First-principles data

(Mg, Sb) co-doped TiO<sub>2</sub> in the α-PbO<sub>2</sub> structure (1 Mg and 2 Sb on Ti sites per 8 f.u.), stress-free C2 structure, lowest-energy arrangement identified by HSE06 on r2SCAN+rVV10 geometries (remark: not checked against measurements; the α-PbO2-type cell's phonons weren't tested) → calculated energy gap 3.96 eV
isolated neutral V–Rh atom pair, zero of energy at infinitely separated atoms, lowest electronic state obtained by scalar-relativistic ωB97M-V (remark: not checked against measurements) → interatomic potential at 1.2 Å 34.86 eV, interatomic potential at 1.3 Å 18.89 eV, interatomic potential at 1.4 Å 9.145 eV, interatomic potential at 1.5 Å 3.408 eV, interatomic potential at 1.6 Å 0.168 eV, interatomic potential at 1.8 Å -2.369 eV
amorphous gallium zinc oxide with an atomic Ga:Zn ratio of 1:1, O atom (neighbours Ga at 1.84 Å (which has 4 O), Zn at 1.92 Å (4 O), Zn at 2.10 Å (4 O), Zn at 2.21 Å (4 O); 2.52 Å from the defect) at interstitial H (charge -1; as H on metal; nearest metals Zn at 1.7 Å, Zn at 1.8 Å, Ga at 2.5 Å, Zn at 3.1 Å and Ga at 3.3 Å) by LAK on r2SCAN geometries (remark: such values missed their lab check; a learned potential made the glass; usually not the lowest form at this charge) → ¹⁷O QCC (C_Q) -4.07 MHz, quadrupolar asymmetry parameter η<sub>Q</sub> 0.28
amorphous mixed oxide of indium, gallium and zinc in the atomic proportions 1:1:2, Zn atom (bonded to 4 O; 2.89 Å from the defect) at interstitial H (charge -1; as a hydroxyl; nearest metals Ga at 2.4 Å, In at 2.6 Å, Zn at 2.9 Å, Ga at 3.1 Å and Ga at 3.3 Å) by r2SCAN (remark: such values missed their lab check; a learned potential made the glass; metals trap two of the electrons, and in HSE06 such forms are almost never as stable as charge +1; includes a lasting rearrangement of the glass) → C_Q(⁶⁷Zn) 16.6 MHz, quadrupolar asymmetry parameter η<sub>Q</sub> 0.49
Ni_S defect in a free-standing 2H-WS<sub>2</sub> monolayer by r2SCAN+rVV10 → charge state with the lowest formation energy at midgap E<sub>F</sub> 0.00 e
AlN [P6<sub>3</sub>mc], ordered Fe-for-Al substitution (1 per 8 Al sites), WZ structure, P3m1 Al<sub>7</sub>FeN<sub>8</sub> cell, charge state q = 0, (10-10)[-12-10] shear loading, other σ<sub>ij</sub> = 0 by r2SCAN → total magnetic moment per 16-atom cell at 0% shear strain 5 μB, total magnetic moment per 16-atom cell at 1.4% shear strain 5 μB, total magnetic moment per 16-atom cell at 3.5% shear strain 5 μB, total magnetic moment per 16-atom cell at 7% shear strain 5 μB, total magnetic moment per 16-atom cell at 10.5% shear strain 5 μB, total magnetic moment per 16-atom cell at 14% shear strain 5 μB
beta-Si3N4 [P63/m], Pb on Si's site, net spin 1 μB at charge -1 and 0 μB at charge -2 by DD-r2SCAN (remark: one charge is never the lowest (negative U); it has rearranged away from the named sites; one vibration describes it poorly; from an extrapolated curve; such barriers missed their lab check, and real ones can be far lower) → classical activation energy for hole capture at charge -2, from the CC diagram 2.30 eV
electron-induced dipolar dissociation of gaseous SbBr<sub>2</sub>(NH<sub>2</sub>) into Br⁻ and SbBr(NH<sub>2</sub>)⁺ by CCSD(T)//ωB97X-D3(BJ) (remark: not checked against measurements) → thermochemical threshold E<sub>th</sub>(0 K) 6.81 eV
H at an interstitial site in amorphous In-Zn oxide (In:Zn = 1:2 at. ratio), charge state -1, H forms a hydroxyl on an O with two Zn neighbours (1.97, 2.13 Å) and one In (2.41 Å), nearest other O 2.23 Å from H by r2SCAN (remark: a learned potential made the glass; this method's wavenumbers just missed their lab check) → harmonic O–H stretch wavenumber 3619 1/cm, d_O-H 0.972 Å, Bader net charge on hydrogen 0.57 e
monoclinic HfO<sub>2</sub>, S atom occupying an O lattice site (SO), on O bonded to 3 Hf at 2.08 Å on average, magnetization 0 μB per cell at charge +4 and 1 μB per cell at charge +3, not the lowest-energy form at charge +3 by r2SCAN (remark: it has rearranged away from the named sites; the same atoms are lower as another defect; one charge is never the lowest (negative U); such barriers missed their lab check, and real ones can be far lower) → classical barrier to electron trapping by the defect in charge state +4, from configuration-coordinate curves 1.41 eV, electron capture barrier from Marcus theory (initial charge state +4) 0.29 eV
the reaction SiH2Cl* → SiH2* + Cl* on Mo(110) by rev-vdW-DF2 (remark: this method missed its lab check; the saddle is mainly another motion than the bond's breaking) → energy barrier for the surface reaction from the adsorbed initial state 0.46 eV
gas-phase reaction AlCl3(AsH3) → AlCl3 + AsH3 by ωB97M-V//PBE0-D3(BJ) (remark: this method missed its lab check) → bond dissociation enthalpy, ΔH_298 58.7 kJ mol⁻¹, Gibbs free energy of reaction at 298 K and 1 bar 18 kJ mol⁻¹, Gibbs free energy of reaction at 500 K and 1 bar -12 kJ mol⁻¹, Gibbs free energy of reaction at 700 K and 1 bar -41 kJ mol⁻¹
bixbyite In2O3 [Ia-3], Sc on In's site, charge 0, on the In site with 6 O at 2.13 to 2.23 Å, atom: O with 3 In at 2.13 to 2.20 Å and 1 Sc at 2.20 Å, 2.2 Å from the defect by HSE06 ΔSCF on r2SCAN geometries (remark: such values missed their lab check) → binding-energy shift of the O 1s photoemission peak from its position in the defect-free material -0.11 eV
isolated neutral Rb–W atom pair, positive sign corresponds to δ+ on W, lowest electronic state obtained by scalar-relativistic r2SCAN → dipole at 0.8 Å internuclear separation -1.70 D, dipole at 0.9 Å internuclear separation -1.01 D, dipole at 1 Å internuclear separation -1.11 D, dipole at 1.1 Å internuclear separation -0.79 D, dipole at 1.2 Å internuclear separation -0.60 D, dipole at 1.3 Å internuclear separation -0.36 D
wurtzite AlN co-doped with B (16.7% of cation sites) and Gd (16.7% of cation sites), fully relaxed, single Al<sub>32</sub>B<sub>8</sub>Gd<sub>8</sub>N<sub>48</sub> SQS by LDA (remark: not checked against measurements) → a 3.202 Å, c-axis length 4.851 Å
amorphous mixed oxide of indium, gallium and zinc in the atomic proportions 1:3:2, O atom (bonded to 1 In and 2 Ga at 1.82 to 2.15 Å), defect-free, melt-quenched sample 5 by HSE06 on r2SCAN geometries (remark: such values missed their lab check; a learned potential made the glass) → ¹⁷O QCC (C_Q) 5.71 MHz
adsorbed HfI<sub>4</sub> on bare W(110), intact molecule, surface coverage 0.88 nm^-2 by r2SCAN+rVV10 (remark: partly dissociated, with a bond stretched by over 18%) → shortest Hf-W bond length between adsorbate and surface 2.75 Å, shortest I-W bond length between adsorbate and surface 2.89 Å, maximum change in Hf–I bond length upon adsorption 0.537 Å
zinc-blende SiGe [F-43m], interstitial B, an ordered alloy, net spin 1 μB at charge 0 and 0 μB at charge -1, in a metastable form at charge -1 by HSE06 (remark: one charge is never the lowest (negative U)) → ΔQ (0/-1) 4.03 amu^½ Å, maximum atomic displacement between charge states 0 and -1 0.44 Å
N-decorated O vacancy near the interface of amorphous Al<sub>2</sub>O<sub>3</sub> on amorphous InGaZnO<sub>4</sub>, at a depth of 0.6 Å in amorphous Al<sub>2</sub>O<sub>3</sub> from interface 1 by HSE06 (remark: one site in one model) → net spin moment, q = -1 0.00 μB, nearest-neighbour distance of the N atom (N–Al), q = -1 1.835 Å, IAO-based partial atomic charge on N at total charge -1 -1.13 e
gaseous [Zn(acac)2]2, acac: acetylacetonato by PBE0-D3(BJ) → electric dipole moment 0.02 D, HOMO energy, E<sub>HOMO</sub> -6.44 eV, calculated E<sub>LUMO</sub> − E<sub>HOMO</sub> 5.29 eV, ZPE 1188.7 kJ mol⁻¹, standard-state entropy at 298 K 910 J/(mol K), calculated harmonic wavenumber of the strongest IR absorption band 1646 1/cm
H<sub>2</sub>-based thermal ALD of iridium from [Ir(η⁵-C5H5)(1,5-COD)] on Ir(111), doses: 10 Pa for 2 s then 100 Pa for 10 s, with 5 s purges, cod: 1,5-cyclooctadiene by a mean-field microkinetic model on optB88-vdW//rev-vdW-DF2 (worse than guessing on published processes) (remark: this model missed its lab check; the model has no sink for the precursor's carbon, so any that stays limits growth; no growth of Ir, with solid C favoured; that may be false, as this functional puts deposition too far uphill) → net number of Ir atoms deposited per unit area per cycle at 200 °C 0.00 atoms/nm²
the gas-phase reaction MoH2Cp2 + HOSiH2OSiH2OH → MoH(OSiH2OSiH2OH)Cp2 + H2, path: proton relay through the neighboring OH; second reactant: a molecular model of a pair of neighbouring silanols; surface modeled: silica by transition-state theory with Eckart tunneling on PW6B95-D3(BJ)//ωB97X-D3(BJ) (remark: not checked against measurements; the direct proton transfer may be lower) → base-10 logarithm of the limiting high-pressure rate constant k<sub>∞</sub> in cm³ molecule⁻¹ s⁻¹ at 100 °C -36.7, base-10 logarithm of the limiting high-pressure rate constant k<sub>∞</sub> in cm³ molecule⁻¹ s⁻¹ at 200 °C -32.4, base-10 logarithm of the limiting high-pressure rate constant k<sub>∞</sub> in cm³ molecule⁻¹ s⁻¹ at 300 °C -29.6, base-10 logarithm of the limiting high-pressure rate constant k<sub>∞</sub> in cm³ molecule⁻¹ s⁻¹ at 400 °C -27.5
4H-SiC [P6<sub>3</sub>mc], H-Ti pair (H<sub>i</sub>–Ti<sub>Si</sub>), 4H polytype, charge -1, Cs symmetry, atom: the defect's H, with 1 Ti and 3 Si as neighbours by r2SCAN → highest single-atom vibrational wavenumber with all other atoms frozen 1704 1/cm, single-atom vibrational frequency along the axis of intermediate stiffness with all other atoms frozen 1274 1/cm, lowest principal Einstein frequency of the atom with the rest of the lattice held fixed 1217 1/cm
Pca2_1 Hf<sub>0.5</sub>Zr<sub>0.5</sub>O<sub>2</sub> (010) slab in vacuum (6 cation layers), c-axis polarization, alternating hafnium and zirconium planes, NH<sub>3</sub> uptake of 1 per 27 Å² per side by r2SCAN+rVV10 (remark: not checked against measurements; sensitive to the arrangement of H) → magnitude of the vacuum-level offset between the two faces 0.00 eV, ionisation energy minus that of the adsorbate-free film (taken from the bulk valence band edge, mean of both sides) -2.06 eV